Simulation summary

| compound | space group | theory | result |
|---|---|---|---|
| barium niobium molybdenum oxide Ba2NbMoO6 | Fm-3m, cubic | r2SCAN+U | me* (DOS) 1.6 m₀; effective density of states for electrons at T = 300 K 5.1e+19 cm^-3; gap to the next-higher conduction band in the same spin channel 0.76 eV; effective mass of holes 1.6 m₀; hole DOS mass mdh 3.1 m₀; effective density of states in the valence band at 300 K 1.4e+20 cm^-3 |
| C17H18N2O | P2_1, monoclinic | r2SCAN+rVV10 | me* (DOS) 6.9 m₀; effective density of states for electrons at T = 300 K 4.5e+20 cm^-3; energy separation to the next conduction band 0.00 eV; effective mass of holes 14 m₀; hole DOS mass mdh 11 m₀; effective density of states in the valence band at 300 K 9e+20 cm^-3 |
| Bi3(Se2O5)(SeO3)3F | P2_1, monoclinic | r²SCAN | me* (DOS) 2.4 m₀; effective density of states for electrons at T = 300 K 9.6e+19 cm^-3; energy separation to the next conduction band 0.07 eV; effective mass of holes 7.6 m₀; hole DOS mass mdh 9.1 m₀; effective density of states in the valence band at 300 K 6.9e+20 cm^-3 |
| MgGa2TeS6 | C2/c | r²SCAN | me* (DOS) 2.5 m₀; effective density of states for electrons at T = 300 K 9.8e+19 cm^-3; energy separation to the next conduction band 0.12 eV; effective mass of holes 1.3 m₀; hole DOS mass mdh 3.9 m₀; effective density of states in the valence band at 300 K 1.9e+20 cm^-3 |
| Y3Ag3Bi4 | I-43d | r2SCAN+rVV10 | me* (DOS) 0.63 m₀; effective density of states for electrons at T = 300 K 1.3e+19 cm^-3; energy separation to the next conduction band 0.00 eV; effective mass of holes 0.82 m₀; hole DOS mass mdh 4.3 m₀; effective density of states in the valence band at 300 K 2.2e+20 cm^-3 |
| K4RhIr3S8 | R-3m | r²SCAN | me* (DOS) 1.4 m₀; effective density of states for electrons at T = 300 K 4.1e+19 cm^-3; energy separation to the next conduction band 0.37 eV; effective mass of holes 1.2 m₀; hole DOS mass mdh 4.8 m₀; effective density of states in the valence band at 300 K 2.7e+20 cm^-3 |
| lead gadolinium tantalum oxide Pb2GdTaO6 | C2/m, monoclinic | r²SCAN | me* (DOS) 0.29 m₀; effective density of states for electrons at T = 300 K 3.9e+18 cm^-3; gap to the next-higher conduction band in the same spin channel 1.35 eV; energy separation to the opposite-spin conduction band minimum 0.03 eV; effective mass of holes 0.93 m₀; hole DOS mass mdh 1.2 m₀ |
| Tl2U3O8(IO3)4 | P-1, triclinic | r²SCAN | me* (DOS) 23 m₀; effective density of states for electrons at T = 300 K 2.8e+21 cm^-3; energy separation to the next conduction band 0.00 eV; effective mass of holes 7.2 m₀; hole DOS mass mdh 7.3 m₀; effective density of states in the valence band at 300 K 5e+20 cm^-3 |
| gallium aluminum sulfide GaAlS2 | C2/c, monoclinic | r2SCAN+rVV10 | me* (DOS) 1.1 m₀; effective density of states for electrons at T = 300 K 2.9e+19 cm^-3; energy separation to the next conduction band 0.20 eV; effective mass of holes 0.72 m₀; hole DOS mass mdh 0.78 m₀; effective density of states in the valence band at 300 K 1.7e+19 cm^-3 |
| C16H12N2S3 | P-1, triclinic | r2SCAN+rVV10 | me* (DOS) 11 m₀; effective density of states for electrons at T = 300 K 9.4e+20 cm^-3; energy separation to the next conduction band 0.00 eV; effective mass of holes 9.5 m₀; hole DOS mass mdh 5.6 m₀; effective density of states in the valence band at 300 K 3.3e+20 cm^-3 |
| C22H8F8I4 | P-1, triclinic | r2SCAN+rVV10 | me* (DOS) 2.1 m₀; effective density of states for electrons at T = 300 K 7.4e+19 cm^-3; energy separation to the next conduction band 0.09 eV; effective mass of holes 5.1 m₀; hole DOS mass mdh 5.2 m₀; effective density of states in the valence band at 300 K 2.9e+20 cm^-3 |
| Cs2NpO2F4 | C2/m | r²SCAN | me* (DOS) 18 m₀; effective density of states for electrons at T = 300 K 1.9e+21 cm^-3; gap to the next-higher conduction band in the same spin channel 0.08 eV; energy separation to the opposite-spin conduction band minimum 0.20 eV; hole DOS mass mdh 26 m₀; effective density of states in the valence band at 300 K 3.4e+21 cm^-3 |
| CrTi5(PO4)6 | P1, triclinic | r2SCAN+U | me* (DOS) 13 m₀; effective density of states for electrons at T = 300 K 1.2e+21 cm^-3; gap to the next-higher conduction band in the same spin channel 0.09 eV; energy separation to the opposite-spin conduction band minimum 0.98 eV; effective mass of holes 13 m₀; hole DOS mass mdh 5.2 m₀ |
| Ga2AlAsTe3 | Cm, monoclinic | r2SCAN+rVV10 | me* (DOS) 0.46 m₀; effective density of states for electrons at T = 300 K 8e+18 cm^-3; energy separation to the next conduction band 0.19 eV; effective mass of holes 0.53 m₀; hole DOS mass mdh 1.6 m₀; effective density of states in the valence band at 300 K 5.2e+19 cm^-3 |
| Sr2ZnTeS5 | Cmc2_1, orthorhombic | r²SCAN | me* (DOS) 1.1 m₀; effective density of states for electrons at T = 300 K 2.8e+19 cm^-3; energy separation to the next conduction band 0.42 eV; effective mass of holes 0.48 m₀; hole DOS mass mdh 0.74 m₀; effective density of states in the valence band at 300 K 1.6e+19 cm^-3 |
| RhAsP | P2_1, monoclinic | r²SCAN | me* (DOS) 3.5 m₀; effective density of states for electrons at T = 300 K 1.7e+20 cm^-3; energy separation to the next conduction band 0.00 eV; effective mass of holes 0.42 m₀; hole DOS mass mdh 0.98 m₀; effective density of states in the valence band at 300 K 2.4e+19 cm^-3 |
| Tl2NbBr4F2 | I4/mmm | r2SCAN+rVV10 | me* (DOS) 7.5 m₀; effective density of states for electrons at T = 300 K 5.1e+20 cm^-3; gap to the next-higher conduction band in the same spin channel 0.00 eV; effective mass of holes 1.9 m₀; hole DOS mass mdh 2.0 m₀; effective density of states in the valence band at 300 K 7e+19 cm^-3 |
| KTl2AlF6 | Fm-3m | r²SCAN | me* (DOS) 1.2 m₀; effective density of states for electrons at T = 300 K 3.3e+19 cm^-3; energy separation to the next conduction band 0.97 eV; effective mass of holes 1.4 m₀; hole DOS mass mdh 3.8 m₀; effective density of states in the valence band at 300 K 1.9e+20 cm^-3 |
| barium chromium sulfide BaCr2S4 | Pmmn, orthorhombic | r²SCAN | me* (DOS) 5.3 m₀; effective density of states for electrons at T = 300 K 3e+20 cm^-3; gap to the next-higher conduction band in the same spin channel 0.00 eV; effective mass of holes 7.9 m₀; hole DOS mass mdh 12 m₀; effective density of states in the valence band at 300 K 1.1e+21 cm^-3 |
| calcium cobalt fluoride CaCoF5 | C2/m, monoclinic | r2SCAN+U | me* (DOS) 26 m₀; effective density of states for electrons at T = 300 K 3.3e+21 cm^-3; gap to the next-higher conduction band in the same spin channel 0.00 eV; effective mass of holes 4.3 m₀; hole DOS mass mdh 13 m₀; effective density of states in the valence band at 300 K 1.2e+21 cm^-3 |
| indium chromium sulfide InCr5S8 | C2/m, monoclinic | r²SCAN | me* (DOS) 3.6 m₀; effective density of states for electrons at T = 300 K 1.7e+20 cm^-3; gap to the next-higher conduction band in the same spin channel 0.00 eV; effective mass of holes 2.0 m₀; hole DOS mass mdh 2.7 m₀; effective density of states in the valence band at 300 K 1.1e+20 cm^-3 |
| barium protactinium uranium oxide BaPaUO6 | P-31c, trigonal | r²SCAN | me* (DOS) 4.9 m₀; effective density of states for electrons at T = 300 K 2.7e+20 cm^-3; gap to the next-higher conduction band in the same spin channel 0.00 eV; energy separation to the opposite-spin conduction band minimum 0.20 eV; hole DOS mass mdh 30 m₀; effective density of states in the valence band at 300 K 4.1e+21 cm^-3 |
| C2H6MnO6 | P2_1/c, monoclinic | r2SCAN+U+rVV10 | me* (DOS) 5.8 m₀; effective density of states for electrons at T = 300 K 3.5e+20 cm^-3; gap to the next-higher conduction band in the same spin channel 0.05 eV; hole DOS mass mdh 24 m₀; effective density of states in the valence band at 300 K 3e+21 cm^-3; valence-band separation Ev1 − Ev2 within the VBM spin channel 0.00 eV |
| thallium praseodymium dysprosium telluride Tl3PrDy2Te6 | C2/m, monoclinic | r2SCAN+rVV10 | me* (DOS) 2.4 m₀; effective density of states for electrons at T = 300 K 9.5e+19 cm^-3; energy separation to the next conduction band 0.07 eV; effective mass of holes 0.22 m₀; hole DOS mass mdh 0.22 m₀; effective density of states in the valence band at 300 K 2.5e+18 cm^-3 |